{"formula": "rhodium metal", "case": "vacancy–Mn complex (VRh–MnRh), in the lowest-energy configuration along its migration path", "xc": "RPBE", "remark": "a rival form or path lies close; the same calculation in PBEsol missed its lab check", "lowest eigenvalue of the elastic dipole tensor (positive for lattice expansion) [eV]": -8.1, "intermediate eigenvalue of the elastic dipole tensor (positive for lattice expansion) [eV]": -7.8, "elastic dipole tensor, max. principal value (> 0 for expansion) [eV]": -7.7}
{"formula": "C", "sg": "Fd-3m", "case": "Hg on C's site, in its lowest form at each charge", "xc": "HSE", "remark": "the spin is unsure", "lowest principal value of the force dipole tensor at defect charge q = 0 (positive when it dilates the crystal) [eV]": 43.1, "P_2 (q = 0), elastic dipole tensor eigenvalue with P_1 ≤ P_2 ≤ P_3 (positive for expansion) [eV]": 43.6, "largest eigenvalue of the defect force-dipole tensor at charge 0 (positive when the defect expands the lattice) [eV]": 58.9}
{"formula": "4H-SiC", "sg": "P63mc", "case": "B on C's site next to interstitial O, in its lowest form at each charge", "xc": "HSE", "remark": "not checked against measurements", "minimum principal component of the elastic dipole tensor, charge state +2, Fermi level at the valence band maximum (positive for expansion) [eV]": 5.2, "intermediate principal double-force moment of the defect (elastic dipole, positive = expansive), charge +2, Fermi level at the top of the valence band [eV]": 16.7, "largest principal value of the elastic dipole tensor in charge state +2 with the Fermi level at the VBM (positive for lattice expansion) [eV]": 28.8}
{"formula": "α-aluminum oxide", "sg": "R-3c", "case": "H–Mg complex (H_i–Mg_Al), lowest-energy structure taken separately for each charge", "xc": "DD-r2SCAN", "remark": "the pair may not be bound; not checked against measurements", "minimum principal component of the elastic dipole tensor, charge state -2, Fermi level at the valence band maximum (positive for expansion) [eV]": -3.1, "intermediate principal double-force moment of the defect (elastic dipole, positive = expansive), charge -2, Fermi level at the top of the valence band [eV]": 27.4, "largest principal value of the elastic dipole tensor in charge state -2 with the Fermi level at the VBM (positive for lattice expansion) [eV]": 31.4}